Crystal  System  Method  Remark  Core-level Cu 2p3/2 binding-energy shift (relative to Cu bonded to 2 N in gaseous [Cu(iPr-amd)]2) [eV]
hydroxylated α-Al₂O₃(0001) surface with 15.3 bridging OH groups per nm²  Cu atom (in C8H17Cu2N2; bonded to N and Cu, and to O of the surface; one of 2 alike) of the adsorbed product of the step O-H* + [Cu(iPr-amd)]2 → O-Cu2(iPr-amd)* + HiPr-amd (iPr-amd = N,N'-diisopropylacetamidinato), adsorbate coverage of 0.73 per nm²  PBEsol ΔSCF on r2SCAN+rVV10 geometries  not checked against measurements; the product may have lower forms; less sure for a transition metal in a compound  -0.93